Calculated properties

RbCs5Cl6 (P-3m1), O_Cl (site 3 of 3), 1 of 18 replaced / DFT (PBEsol) (remark: doubtful) / maximum site-projected spin moment: 0.953 Bohr magnetons